DFT results

When Nb4AsP3 [Cm] is calculated with MACE-MPA-0 (machine-learned potential), the lowest q = 0 optical phonon frequency ν_opt (minus sign if imaginary) is 127.9 cm-1. When Cu2GaO4Sc [P-3m1] ((0001) plane strained biaxially by +3%) is calculated with r²SCAN, the lowest q = 0 optical phonon frequency ν_opt (minus sign if imaginary) is 50.67 cm-1. We ran PBEsol on an atomically thin sheet of Te2Zr and found that its lowest q = 0 optical phonon frequency ν_opt (minus sign if imaginary) is 97.87 cm-1. We ran PBE on an atomically thin sheet of As3BiSe2Te4 and found that its lowest q = 0 optical phonon frequency ν_opt (minus sign if imaginary) is 32.80 cm-1. We ran PET-MAD-S 1.6 (machine-learned potential) on CSi7 [P3m1] and found that its lowest q = 0 optical phonon frequency ν_opt (minus sign if imaginary) is 98.95 cm-1. When wurtzite BeTe is calculated with PBEsol, the lowest q = 0 optical phonon frequency ν_opt (minus sign if imaginary) is 65.58 cm-1 and the mean high-frequency relative permittivity is 7.494. When BeTe (zinc blende, F-43m) is measured, the electronic permittivity is 7 (298 K, infrared reflection). We ran SevenNet-l3i5 (machine-learned potential) on cubic O3W (-1.5% [001] uniaxial strain) and found that its lowest q = 0 optical phonon frequency ν_opt (minus sign if imaginary) is -146.5 cm-1. We ran MACE-MPA-0 (machine-learned potential) on Ti2V2Si3Ge [Pm] and found that its lowest q = 0 optical phonon frequency ν_opt (minus sign if imaginary) is 126.3 cm-1. We ran PBE+D3(BJ) on ordered W0.5Mo0.5S2 [P-6m2] ((0001) plane strained biaxially by -1%) and found that its lowest q = 0 optical phonon frequency ν_opt (minus sign if imaginary) is 34.15 cm-1. When Ag2NbO6V [Fm-3m] is calculated with MACE-MPA-0 (machine-learned potential), the lowest q = 0 optical phonon frequency ν_opt (minus sign if imaginary) is -255.6 cm-1. We ran SevenNet-0 (machine-learned potential) on Ir5NbTa2Ti2 [P4/mmm] and found that its lowest q = 0 optical phonon frequency ν_opt (minus sign if imaginary) is 30.71 cm-1. We ran SevenNet-0 (machine-learned potential) on TaRhRu2 [P4/mmm] and found that its lowest q = 0 optical phonon frequency ν_opt (minus sign if imaginary) is 30.33 cm-1.